Calculated properties

Compound  System  Theory  Remark  ¹⁷O C_Q [MHz]  EFG asymmetry parameter η
amorphous ternary oxide containing indium and gallium in a mole ratio of 1 to 2  O atom (bonded to 1 In and 2 Ga; 3.92 Å from the defect) at an O vacancy (charge +2; the missing O was bonded to 3 Ga; nearest metals Ga at 1.9 Å, Ga at 2.1 Å, Ga at 2.4 Å, Ga at 3.1 Å and In at 3.3 Å)  r2SCAN  such values missed their lab check; a learned potential made the glass  5.99  0.20